Calculated properties

Task: estimate the DFT-PBEsol result for Ir3CoSb4S4 [No. 146].
Answer: energy of formation -0.51 eV/atom

Task: estimate the DFT (r2SCAN) result for PtSrO3 [No. 63].
Answer: energy of formation -1.72 eV/atom

Task: estimate the TM result for NbLaS4 [No. 88].
Answer: energy of formation -1.42 eV/atom

Q: What does DFT-PBEsol give for Ba4TeO3 [No. 221]?
A: The energy of formation is -1.90 eV/atom.

Q: What does DFT (r2SCAN) give for ordered In0.8Ga0.2N [No. 82] (remark: doubtful: two programs disagree under PBEsol)?
A: The energy of formation is -0.18 eV/atom.

Q: What does DFT (LDA) give for Nb3Sr2KO10 [No. 123] (remark: doubtful: it includes the strain energy of another functional's geometry)?
A: The energy of formation is -3.21 eV/atom.

Task: estimate the r²SCAN+D3(BJ)-ATM result for Mg4Hg2Te3S3 [P1].
Answer: energy of formation -0.94 eV/atom

Task: estimate the hybrid DFT (HSE06) result for IrCaAs [No. 187] (remark: doubtful: it includes the strain energy of another functional's geometry).
Answer: energy of formation -0.76 eV/atom

Q: What does PET-MAD-S 1.6 (machine-learned potential) give for Zn5STe4 [R3m]?
A: The energy of formation is -0.63 eV/atom.

Q: What does PET-OMat-S (machine-learned potential) give for Co5Ti [No. 65]?
A: The energy of formation is -0.15 eV/atom.

Task: estimate the TM result for Be2HgCd2S5 [No. 160].
Answer: energy of formation -0.56 eV/atom

Task: estimate the hybrid DFT (HSE06) result for YScO2H2 [P-4m2] (remark: doubtful: it includes the strain energy of another functional's geometry).
Answer: energy of formation -2.35 eV/atom